Simulation summary

We ran r2SCAN on the (001) face of TiCuAg2 [P4/nmm, no. 129] and found that its work function is 4.00 eV.
When the (10-13) surface of Ti3N [P63/mmc] is calculated with r2SCAN, the work function is 4.12 eV.
When the (211) face of Eu3GaO [Pm-3m, no. 221] is calculated with r2SCAN, the work function is 2.45 eV.
We ran r2SCAN on the (100) face of Nb6CuTe [Pm-3, no. 200] and found that its work function is 3.83 eV.
We ran r2SCAN on the (110) face of LaOsIrB2 [Fdd2, no. 43] and found that its work function is 4.21 eV.
When the (10-10) surface of Ti6Sn2O [P-3m1] is calculated with r2SCAN, the work function is 4.17 eV.
When the (10-12) face of Mg3Zr2S5 [P6_3/mmc, no. 194] is calculated with r2SCAN, the work function is 3.91 eV.
We ran r2SCAN on the (0001) face of Ta9In3N4 [P6_3/mcm, no. 193] and found that its work function is 4.01 eV.
We ran r2SCAN on the (0001) surface of TbAu2TlAs2 [P63/mmc] and found that its work function is 3.53 eV.
We ran r2SCAN on the (001) face of CeNbRu2 [P4/mmm, no. 123] and found that its work function is 2.22 eV.
We ran r2SCAN on the (331) surface of ScCo2Ge [Fm-3m] and found that its work function is 3.57 eV.
We ran r2SCAN on the (105) face of NdNi2Ge2 [I4/mmm, no. 139] (spin polarisation off) and found that its work function is 3.74 eV.
We ran r2SCAN on the (001) face of HfMoN [P4/nmm, no. 129] and found that its work function is 2.95 eV.
When the (110) face of Zr4Sb2O [I4/mmm, no. 139] is calculated with r2SCAN, the work function is 2.97 eV.
When the (110) surface of Zr2Au3Al4 [Cmce] is calculated with r2SCAN, the work function is 4.34 eV.
We ran r2SCAN on the (111) surface of Hf3BN [Pnma] and found that its work function is 3.48 eV.